DFT results

Calculations on 4H-SiC (P63mc) with V on 2.78% of the C sites (1.3×10²¹ cm⁻³) (periodic array of neutral dopants, site beside 4 Si (hexagonal), at the undoped r2SCAN lattice, site symmetry m, no spin-orbit coupling) with HSE06 on r²SCAN geometries (remark: not checked against measurements; another form is close in energy, and other methods may prefer it) yield a calculated average energy of the lowest in-gap majority-spin V d state, referenced to the valence band maximum of 0.39 eV, a calculated bottom of the lowest majority-spin V d level in the gap (above the valence band edge) of 0.22 eV, a calculated E_top of the lowest majority-spin V d gap level, E − E_VBM of 0.55 eV, a filling of the lowest spin-majority V d state in the bandgap of 100 % and a share on V of the lowest majority-spin V d level in the gap of 49 %.

With TASK on r²SCAN geometries, we obtain for 4H-SiC (P63mc) with V on 1.56% of the Si sites (7.6×10²⁰ cm⁻³) (periodic array of neutral dopants, site beside 4 C (quasi-cubic), at the undoped r2SCAN lattice, site symmetry m, no spin-orbit coupling) (remark: not checked against measurements; another form is close in energy, and other methods may prefer it) a calculated average energy of the lowest in-gap majority-spin V d state, referenced to the valence band maximum of 1.24 eV, a calculated bottom of the lowest majority-spin V d level in the gap (above the valence band edge) of 1.21 eV, a calculated E_top of the lowest majority-spin V d gap level, E − E_VBM of 1.29 eV, a filling of the lowest spin-majority V d state in the bandgap of 100 % and a share on V of the lowest majority-spin V d level in the gap of 82 %.

With LAK on r²SCAN geometries, we obtain for β-Ga₂O₃ (space group C2/m) doped with 6.3×10²⁰ cm⁻³ V substituting for 1.67% of the Ga (periodic array of neutral dopants, site beside 6 O, at the undoped r2SCAN lattice, no spin-orbit coupling) (remark: not checked against measurements) a calculated average energy of the lowest in-gap majority-spin V d state, referenced to the valence band maximum of 1.95 eV, a calculated bottom of the lowest majority-spin V d level in the gap (above the valence band edge) of 1.95 eV, a calculated E_top of the lowest majority-spin V d gap level, E − E_VBM of 1.95 eV, a filling of the lowest spin-majority V d state in the bandgap of 100 % and a share on V of the lowest majority-spin V d level in the gap of 87 %.